Calculated properties

In experiments on unstrained SrSnO3 (perovskite, Pnma), the optical gap is 4.06 eV. orthorhombic SrSnO3 (space group No. 74) ([010]–[100] shear strain: +2.25%) was studied in hybrid DFT (HSE06), where its calculated energy gap equals 3.47 eV.